formula & method & remark & result \\
\hline
Hf (0001)/hexagonal Si3N4 (10-10), lattice match 2 & r2SCAN+rVV10 & this method failed a lab check: work of separation & work of separation per unit area 3.86 J/m2 \\
δ-NbN (100)/Mg2SiO4 (100) & r2SCAN+rVV10 & this method failed a lab check: work of separation & work of separation per unit area 1.37 J/m2 \\
Fm-3m PbSe(100) on Pa-3 RuSe2(100) & r2SCAN+rVV10 & - & work of separation per unit area 1.07 J/m2; d_min (film–substrate) 2.59 angstrom; interface dipole Δ -1.03 eV \\
Al (100)/CsICl2 (12-32) & r2SCAN+rVV10 & this method failed a lab check: work of separation & work of separation per unit area 0.875 J/m2 \\